Computed values

HSE06 hybrid DFT run on Mg₂CrWO₆ in P1, No. 1 finished: calculated smallest direct gap = 1.37 eV
HSE06 hybrid DFT run on C₁₃H₁₇BrO₅S in P2₁, No. 4 finished: calculated smallest direct gap = 5.12 eV, bandgap calculated with spin–orbit coupling (SOC) = 5.12 eV
HSE06 hybrid DFT run on Na2PmYF8 in I-4m2 (remark: 4f levels left out) finished: calculated smallest direct gap = 9.18 eV
HSE06 hybrid DFT run on Ra₃Sc₄O₉ in R3̄m, No. 166 finished: calculated smallest direct gap = 5.21 eV, bandgap calculated with spin–orbit coupling (SOC) = 4.99 eV, calculated direct gap Eg,dir with spin-orbit coupling included = 5.11 eV
HSE06 hybrid DFT run on BeGaAlSe₄ in I4̄, No. 82 finished: calculated smallest direct gap = 2.80 eV, bandgap calculated with spin–orbit coupling (SOC) = 2.66 eV, calculated direct gap Eg,dir with spin-orbit coupling included = 2.66 eV
r2SCAN meta-GGA run on Li₃La₂NpS₆ in C2/m, No. 12 finished: calculated smallest direct gap = 1.17 eV, bandgap calculated with spin–orbit coupling (SOC) = 0.94 eV
r2SCAN meta-GGA run on CaAgF₃ in Pnma, No. 62 finished: calculated smallest direct gap = 2.81 eV
r2SCAN meta-GGA run on PdPtF₆ in P2₁/c, No. 14 finished: calculated smallest direct gap = 1.70 eV, bandgap calculated with spin–orbit coupling (SOC) = 1.39 eV
HSE06 hybrid DFT run on ordered Mg₀.₅Zn₀.₅Te in Pna2₁, No. 33 finished: calculated smallest direct gap = 2.84 eV, bandgap calculated with spin–orbit coupling (SOC) = 2.54 eV, calculated direct gap Eg,dir with spin-orbit coupling included = 2.54 eV
r²SCAN+rVV10 run on C₂₀H₃₀Se in C2, No. 5 finished: calculated smallest direct gap = 3.91 eV
r2SCAN meta-GGA run on CaSO₄ in I4₁/a, No. 88 finished: calculated smallest direct gap = 6.89 eV
HSE06 hybrid DFT run on Fr₃AmSb₂O₆ in P3̄m1, No. 164 finished: calculated smallest direct gap = 3.06 eV
HSE06 hybrid DFT run on Ag₂GeSe₂S in Cmc2₁, No. 36 finished: calculated smallest direct gap = 1.35 eV, bandgap calculated with spin–orbit coupling (SOC) = 1.06 eV
HSE06 hybrid DFT run on Tl3La2AcTe6 in C2/m finished: calculated smallest direct gap = 2.28 eV, bandgap calculated with spin–orbit coupling (SOC) = 1.34 eV, calculated direct gap Eg,dir with spin-orbit coupling included = 1.98 eV
HSE06 hybrid DFT run on MnGa₂Br₂Cl₆ in C2/m, No. 12 finished: calculated smallest direct gap = 4.76 eV
HSE06 hybrid DFT run on Ba2CdUO6 in Fm-3m finished: calculated smallest direct gap = 3.66 eV, bandgap calculated with spin–orbit coupling (SOC) = 3.32 eV, calculated direct gap Eg,dir with spin-orbit coupling included = 3.33 eV
HSE06 hybrid DFT run on AcAg₂BS₄ in I222, No. 23 finished: calculated smallest direct gap = 1.53 eV, bandgap calculated with spin–orbit coupling (SOC) = 1.54 eV, calculated direct gap Eg,dir with spin-orbit coupling included = 1.54 eV
HSE06 hybrid DFT run on NiHfON in P2₁/m, No. 11 finished: calculated smallest direct gap = 1.26 eV
HSE06 hybrid DFT run on HgP₂ in P6₃/mmc, No. 194 finished: calculated smallest direct gap = 0.51 eV, calculated direct gap Eg,dir with spin-orbit coupling included = 0.49 eV
GW (G₀W₀@r²SCAN) run on Zn4Te3Se in P-43m finished: calculated smallest direct gap = 2.38 eV, VBM quasiparticle weight Z = 0.78, quasiparticle weight at the conduction band minimum = 0.80, bandgap calculated with spin–orbit coupling (SOC) = 2.14 eV, calculated direct gap Eg,dir with spin-orbit coupling included = 2.14 eV
HSE06 hybrid DFT run on AgWO4 in P2/c finished: calculated smallest direct gap = 1.50 eV
HSE06 hybrid DFT run on ErTmH2I4 in P-6m2 (remark: 4f levels left out) finished: calculated smallest direct gap = 3.99 eV, bandgap calculated with spin–orbit coupling (SOC) = 3.51 eV, calculated direct gap Eg,dir with spin-orbit coupling included = 3.86 eV
HSE06 hybrid DFT run on LaCm(PO₄)₂ in I4̄m2, No. 119 finished: calculated smallest direct gap = 7.05 eV, bandgap calculated with spin–orbit coupling (SOC) = 6.11 eV
HSE06 hybrid DFT run on C₁₂H₈CoN₁₀ in C2/m, No. 12 finished: calculated smallest direct gap = 3.10 eV
r2SCAN meta-GGA run on KLiSnF₄ in P2₁/m, No. 11 finished: calculated smallest direct gap = 3.58 eV, bandgap calculated with spin–orbit coupling (SOC) = 3.30 eV
HSE06 hybrid DFT run on Ba₃CeInS₆ in R3̄c, No. 167 finished: calculated smallest direct gap = 3.15 eV
HSE06 hybrid DFT run on Ag₂Mn₃V₃O₁₂ in C2/c, No. 15 finished: calculated smallest direct gap = 1.22 eV
r²SCAN+U run on AcNbVO₆ in C2, No. 5 finished: calculated smallest direct gap = 1.46 eV, bandgap calculated with spin–orbit coupling (SOC) = 1.40 eV
HSE06 hybrid DFT run on Ba₆O₅Se in C2/m, No. 12 finished: calculated smallest direct gap = 3.30 eV, bandgap calculated with spin–orbit coupling (SOC) = 3.20 eV
HSE06 hybrid DFT run on Cs2KI3 in P-3m1 finished: calculated smallest direct gap = 4.93 eV, bandgap calculated with spin–orbit coupling (SOC) = 4.60 eV, calculated direct gap Eg,dir with spin-orbit coupling included = 4.60 eV
HSE06 hybrid DFT run on Sn3BrF5 in P21/c finished: calculated smallest direct gap = 3.97 eV, bandgap calculated with spin–orbit coupling (SOC) = 3.91 eV, calculated direct gap Eg,dir with spin-orbit coupling included = 3.93 eV
r²SCAN+rVV10 run on RbBiCl₁₄ in P1, No. 1 finished: calculated smallest direct gap = 2.67 eV, bandgap calculated with spin–orbit coupling (SOC) = 2.64 eV